Calculated properties

## first transition state in the aqueous cleavage of the Si-O bond of SiH(CH3)2-OSiH3 (a cluster model of a silylated oxide or low-k film) by HF2⁻, 3 further explicit waters, etchant at 1 mol/L, associative path; at this point: Si-F forms
B3LYP-D4/C-PCM results
r(Si–O_leaving): 1.751 Å
imaginary-mode frequency νi (magnitude): 70 cm⁻¹
r(Si–F, forming): 2.503 Å
entering group–reaction centre–leaving group angle: 169 °

## bare RuO2(110), ordered monolayer of the phosphonic acid C12H27O3P (R-PO(OH)2 → RPO3H* + H*, R = dodecyl, H* on a surface anion), 2.55 molecules per nm², 1 per cell
r2SCAN+rVV10 on rev-vdW-DF2 geometries results
remark: this kind of calculation missed its lab check; r2SCAN+rVV10's magnetism here may be an artefact; such changes were mostly too negative; without spin, though the layer may be magnetic
coating-induced work function change: -0.87 eV

## ZrSi2 in Cmcm, O migration by the interstitial mechanism, in the fastest direction, along [100], under 1 bar each of H2O and H2, as if the solution stayed dilute and no compound formed
r2SCAN+rVV10 + harmonic transition-state theory on rescaled r2SCAN geometries and vibrations results
remark: not checked against measurements; an unconverged hop may be higher
common logarithm of the permeability coefficient in atoms per metre per second at 100 °C: -0.8
common logarithm of the permeability coefficient in atoms per metre per second at 400 °C: 8.6
common logarithm of the permeability coefficient in atoms per metre per second at 800 °C: 13.1

## interfacial O vacancy in the GeO₂/Ge(001) model 2, 1.5 Å into the Ge from interface 1, total charge +1, reaction: Ge-H-Ge → Ge-Ge + H on a nearby anion
r2SCAN + transition-state theory with a kT/h prefactor results
remark: one path at one site in one model; the products have a lower arrangement; not checked against measurements
log10 of the reverse-reaction rate per second with zero-point vibrational energy correction, 125 °C: -2.6
log10 of the reverse-reaction rate per second with zero-point vibrational energy correction, 400 °C: 4.0

## Zr adsorbed on free-standing single-layer h-BN
HSE06 results
remark: the electrons may not be bound; the conduction band edge is a weakly bound state; such values missed their lab check
(0/-1) thermodynamic transition level below the conduction band edge: 0.15 eV

## NbAs in I4₁md, suspended (112)-oriented film, 1.13 nm in thickness,, 10-atomic-layer slab, asymmetric termination, ordered Cl adsorption on the Nb-terminated top side at a coverage of 3.2 × 10¹⁴ atoms/cm²
PBEsol on rescaled r2SCAN geometries results
remark: functionals differ widely on its moments
DOS at EF per conductor atom: 0.620 states/(eV atom)

## amorphous In-Zn oxide (In:Zn = 2:1), O atom (bonded to 3 In and 1 Zn at 1.98 to 2.34 Å), defect-free, quenched sample 3
r2SCAN with semicore states results
remark: such values missed their lab check; a learned potential made the glass
¹⁷O QCC (C_Q): -1.90 MHz

## Sn6/MoS₂ monolayer, freestanding, with 1 in 16 top S atoms vacant, lowest-energy non-flat-lying structure
r2SCAN+rVV10 results
d_min(Sn-Sn) in the cluster: 2.87 Å
nearest-neighbor distance to a surface S atom: 2.66 Å
Bader net charge on the supported cluster (positive = electron-deficient): 1.06 e
net spin magnetization of the cluster by Hirshfeld partitioning: 0.0 μB
adhesion energy relative to the free cluster frozen in its supported geometry (positive = bound): 4.29 eV

## amorphous mixed oxide of indium, gallium and zinc in the atomic proportions 2:3:1, O atom (neighbours Ga at 1.83 Å (which has 4 O), Ga at 1.84 Å (4 O), Zn at 2.35 Å (5 O), In at 2.37 Å (6 O)), undefected host, quenched structure no. 1, broadening width 1 eV, energies corrected to reproduce the experimental peak in ZnO
LAK with a full core hole on r2SCAN geometries results
remark: such values missed their lab check; a learned potential made the glass
O K-edge XANES onset energy at σ = 0.25 Mb: 532.61 eV
E_centroid (O K-edge XAS, 528–548 eV): 538.47 eV
position of the 1st of 3 absorption peaks at the O K edge: 534.8 eV
O K-edge absorption peak energy (2nd of 3 peaks): 538.0 eV
E_peak (O K-edge absorption, peak 3 of 3): 540.4 eV

## reaction 2 Ni(EtCp)2(g) + 3 Al(CH3)3(g) → Ni2Al3(s) + 4 cyclo[C(CHCH3)CHCHCHCH](g) + 5/4 C2H4(g) + 13/2 CH4(g)
ωB97M(2) with measured sublimation enthalpies and rev-vdW-DF2's formation energy of the solid results
remark: the same calculation in ωB97M-V missed its lab check
reaction enthalpy at 298 K: -0.58 eV

## Al(111)/wz-AlN(0001)/Al(111) heterostructure under short-circuit conditions, 8 cation planes thick, fcc Al strained to fit the film, abrupt single-domain model, polarized from bottom to top, with one N vacancy in the layer of cation plane 5 from the bottom, one per 58 Å², neutral cell, planes counted from the interface that the polarization points away from
r2SCAN+rVV10 results
remark: not checked against measurements; an electrode reconstructed
defect-induced band shift in cation layer 7 with respect to the Fermi level: -0.52 eV
defect-induced band shift in cation layer 8 with respect to the Fermi level: -0.12 eV

## the reaction C2H2* → CHC* + H* on Al/Cu-terminated θ-CuAl2(101)
r2SCAN+rVV10//rev-vdW-DF2 results
remark: not checked against measurements
reaction energy with each species adsorbed separately: 0.56 eV

## amorphous oxide of In and Ga in the atomic ratio 2:1, O atom (of a hydroxyl; neighbours In at 2.18 Å (which has 5 O), In at 2.18 Å (6 O); H at 0.968 Å; 0.97 Å from the defect) at interstitial H (charge -1; as a hydroxyl; nearest metals In at 2.5 Å, In at 2.6 Å, In at 2.7 Å, Ga at 2.8 Å and Ga at 3.1 Å)
HSE06 on r2SCAN geometries results
remark: such values missed their lab check; a learned potential made the glass; metals trap two of the electrons, and in HSE06 such forms are almost never as stable as charge +1; includes a lasting rearrangement of the glass; the sign means little, as η is near 1
¹⁷O QCC (C_Q): 7.17 MHz
asymmetry ηQ of the quadrupole coupling tensor: 0.78

## interstitial Ir in amorphous AlN, total charge +1, sample mean over the set of cells
HSE06 on r2SCAN geometries results
remark: not checked against measurements; a learned potential made the glass; a lower path may be missing; an electronic state is unsure
overall barrier to travel 10 Å from the most stable position: 3.68 eV

## the aqueous cleavage of the In-P bond of In(OH)2(H2O)-PH2 (a cluster model of InP) by HBr, 3 further explicit waters, etchant at 1 mol/L, its parts already together, a path on which the metal first binds the new group
LC-ωPBE-D3(BJ)/SMD//B3LYP-D4 results
remark: this method missed its lab check; includes the metal's uptake of water; the metal may hold too few waters
Gibbs free energy of the first intermediate (bond intact, new non-water ligand on the metal) relative to the separated reactants at 25 °C: -71.9 kJ/mol
Gibbs free energy change from the isolated reactants to the second transition state (involving 3 H transfers) at 25 °C: 6.4 kJ/mol
free energy of intermediate 2, with the bond unbroken and a new non-aqua ligand on the metal centre, relative to the isolated reactants at 25 °C: -42.2 kJ/mol

## Ni-site Ti at the Σ11 symmetric tilt grain boundary with (113) boundary plane and [11̄0] tilt axis in fluorite NiSi₂, area per solute atom of 0.72 nm²
PBEsol results
remark: not checked against measurements; the cut leaves faces that lie above the crystal's plain ones
Rice-Wang strengthening energy per solute atom (positive = strengthening, negative = embrittling), solute in its most stable site on either fracture surface: -0.48 eV

## bare Ru(0001), band of the antisymmetric C-H stretch of CH2 bonded to C and three Ru (one mode per cell) at the reacting site before the step Et* → CH2=CH2* + H* (earlier: Et is adsorbed alone), 1.0 nm² cell
r2SCAN+rVV10 results
remark: not checked against measurements
IR intensity per cell from the dynamic dipole normal to the surface: 0.0 km/mol

## diamond cubic Si, Fᵢ–S_Si, charge 0, spin 1/2, about Cs symmetry, nucleus: Si with 1 F at 1.62 Å and 3 Si at 2.32 to 2.33 Å, 4.42 Å from the atom with the most spin
PBEsol on HSE06 geometries results
remark: probably depends on the cell's size; sensitive to the k-mesh; the isotropic part lacks core polarization
A_iso(²⁹Si): -16.7 MHz
²⁹Si anisotropic HFCC A_aniso (A∥ = A_iso + 2A_aniso): -1.51 MHz

## amorphous mixed oxide of indium, gallium and zinc in the atomic proportions 3:1:1, Ga atom (bonded to 5 O; 3.36 Å from the defect) at an O vacancy holding one H (charge +1; as H on metal; the missing O was bonded to 3 In; nearest metals In at 2.0 Å, In at 2.1 Å, In at 2.3 Å, Zn at 2.8 Å and Ga at 3.3 Å)
HSE06 on r2SCAN geometries results
remark: such values missed their lab check; a learned potential made the glass; includes a lasting rearrangement of the glass
⁷¹Ga QCC (C_Q): 10.9 MHz

## amorphous oxide of Ga and Zn in the atomic ratio 1:1, O atom (of a hydroxyl; neighbours Ga at 1.98 Å (which has 5 O), Zn at 2.08 Å (5 O), Zn at 2.25 Å (5 O); H at 0.983 Å; 0.98 Å from the defect) at interstitial H (charge +1; as a hydroxyl; nearest metals Zn at 2.5 Å, Ga at 2.5 Å, Zn at 2.5 Å, Zn at 2.6 Å and Ga at 2.8 Å), broadening = 1 eV, energy calibrated to expt. ZnO peak
r2SCAN with a full core hole results
remark: not checked against measurements; a learned potential made the glass; includes a lasting rearrangement of the glass
O K-edge XANES peak height (absolute cross section, peak 1 of 2): 1.22 Mb
O K-edge XAS peak cross-section (peak 2 of 2): 1.01 Mb

## a bilayer of BiTeCl (Te-Bi-Cl from the bottom) on BiTeCl (Cl-Bi-Te from the bottom) in AcB BaC stacking, sites lettered from the bottom, anions in capitals
LDA results
remark: not checked against measurements
energy relative to the AcB CbA stacking: 91.56 meV per unit cell
interlayer separation measured between the facing planes of atoms: 3.876 Å

## α-Al₂O₃ in R3̄c, Cl_O–C_O, charge 0, spin 1/2, about C1 symmetry, nucleus: Al with 5 O at 1.86 to 2.08 Å and 1 C at 1.90 Å, 1.9 Å from the atom with the most spin
PBEsol on HSE06 geometries results
²⁷Al nuclear quadrupole coupling constant (NQCC): -14.7 MHz
spin density integrated over the atom's Voronoi cell: 0.018 electrons

## Al(111) (clean surface), F atom (bonded to Mo, and to Al of the surface; one of 3 alike) of intact adsorbed MoF6, θ = 0.91 nm⁻²
r2SCAN+rVV10 results
remark: at best metastable, as a reacted form is lower
fluorine–molybdenum bond length: 2.14 Å
d(F–Al_surf): 1.78 Å
vertical position with respect to the top non-H surface atom prior to adsorption: 2.0 Å

## amorphous In-Ga-Zn oxide (In:Ga:Zn = 1:4:1), O atom (bonded to 3 Ga; 3.11 Å from the defect) at interstitial H (charge +1; as a hydroxyl; nearest metals Ga at 2.2 Å, Zn at 2.4 Å, Ga at 2.7 Å, In at 2.8 Å and In at 2.9 Å)
HSE06 on r2SCAN geometries results
remark: such values missed their lab check; a learned potential made the glass
¹⁷O QCC (C_Q): 6.10 MHz